1. Bi1 Sb1 Te3 in P2/m, No. 10, Bi-site Li, ordered phase of the alloy, optimal growth conditions for incorporation, chemical potentials of -1.77 eV (Li) and -0.67 eV (Bi) relative to their elemental references: r2SCAN+rVV10 with HSE06 band edges (remark: an unsure finite-size correction; not checked against measurements) charge-state -2 formation energy (EF at the VB maximum) 0.57 eV, formation energy (EF = Eg/2) -0.04 eV
2. ordered Ga0.25Al0.75P in P-43m, No. 215, Ga-site Ca, ordered phase of the alloy, optimal growth conditions for incorporation, chemical potentials of -2.4 eV (Ca) and -0.81 eV (Ga) relative to their elemental references: r2SCAN with HSE06 band edges (remark: not converged with the cell's size; the defect may not keep this charge in a larger cell; not checked against measurements) charge-state +2 formation energy (EF at the VB maximum) 3.46 eV, charge-state +1 formation energy (EF at the VB maximum) 3.30 eV
3. CuAu-I Ga0.5Al0.5As, Al-site Ni, ordered phase of the alloy, optimal growth conditions for incorporation, chemical potentials of -0.36 eV (Ni) and -1.02 eV (Al) relative to their elemental references: r2SCAN with HSE06 band edges (remark: the defect may not keep this charge in a larger cell; not checked against measurements) charge-state +2 formation energy (EF at the VB maximum) 1.88 eV
4. ordered Sc0.125Al0.875N in Cm, No. 8, Sc-site B, ordered phase of the alloy, optimal growth conditions for incorporation, chemical potentials of -1.72 eV (B) and -3.33 eV (Sc) relative to their elemental references: r2SCAN with HSE06 band edges (remark: the host itself is unstable; the chemical potentials are unsure; not checked against measurements) charge-state +2 formation energy (EF at the VB maximum) 0.02 eV
5. cristobalite-like GeSe2 in I-42d, interstitial Ti, with the pure elements as reservoirs: hybrid DFT (HSE06) (remark: a lower state may be missing; a hybrid suits this metal reservoir poorly; not checked against measurements) charge-state -3 formation energy (EF at the VB maximum) 5.62 eV
6. cubic aluminium arsenide, interstitial Mn, optimal growth conditions for doping, Mn at -0.33 eV on a chemical-potential scale where the pure element is 0: r2SCAN with HSE06 band edges (remark: a lower state may be missing; the defect may not keep this charge in a larger cell; not checked against measurements) charge-state -1 formation energy (EF at the VB maximum) 5.49 eV
7. rhombohedral yttrium oxide fluoride in R-3m, No. 166, Y-site Zr, dopant-favourable growth limit, (Δμ_Zr, Δμ_Y) = (-0.39, -1.76) eV with respect to the elements: r2SCAN with HSE06 band edges (remark: the defect may not keep this charge in a larger cell; an unsure finite-size correction; not checked against measurements) charge-state -5 formation energy (EF at the VB maximum) 33.59 eV
8. ordered Mg0.125Zn0.875Se in F-43m, No. 216, interstitial Ti, ordered alloy, at the chemical-potential limit that minimizes the defect formation energy, μ_Ti = -0.95 eV referenced to the element: r2SCAN with HSE06 band edges (remark: a lower state may be missing; an unsure finite-size correction; not checked against measurements) charge-state +4 formation energy (EF at the VB maximum) -1.24 eV, charge-state +3 formation energy (EF at the VB maximum) -1.00 eV
9. InAl3As4 in P-43m, Na on In's site, an ordered alloy, in the growth that favours it most, with chemical potentials relative to the elements of -0.92 eV for Na and -0.66 eV for In: r2SCAN with HSE06 band edges (remark: the defect may not keep this charge in a larger cell; not checked against measurements) charge-state +1 formation energy (EF at the VB maximum) 2.65 eV
10. paraguanajuatite (dibismuth triselenide), interstitial N, optimal growth conditions for doping, N at -1.03 eV on a chemical-potential scale where the pure element is 0: r2SCAN+rVV10 with HSE06 band edges (remark: a lower state may be missing; not checked against measurements) charge-state +2 formation energy (EF at the VB maximum) 3.46 eV, charge-state +1 formation energy (EF at the VB maximum) 3.70 eV, charge-state 0 formation energy (EF at the VB maximum) 4.09 eV, charge-state -1 formation energy (EF at the VB maximum) 4.30 eV, charge-state -3 formation energy (EF at the VB maximum) 6.61 eV, formation energy (EF = Eg/2) 3.90 eV
11. Al7 B1 N8 in Cm, No. 8, B-site W, ordered phase of the alloy, optimal growth conditions for incorporation, chemical potentials of 0 eV (W) and -1.72 eV (B) relative to their elemental references: r2SCAN with HSE06 band edges (remark: the host itself is unstable; the chemical potentials are unsure; an unsure finite-size correction; not checked against measurements) charge-state +3 formation energy (EF at the VB maximum) -5.76 eV, charge-state -4 formation energy (EF at the VB maximum) 21.99 eV
12. ordered In0.5Al0.5P in P-4m2, No. 115, In-site Ca, dopant-favourable growth limit, (Δμ_Ca, Δμ_In) = (-2.4, -0.52) eV with respect to the elements: r2SCAN with HSE06 band edges (remark: not checked against measurements) charge-state 0 formation energy (EF at the VB maximum) 2.39 eV, charge-state -1 formation energy (EF at the VB maximum) 2.75 eV, formation energy (EF = Eg/2) 1.61 eV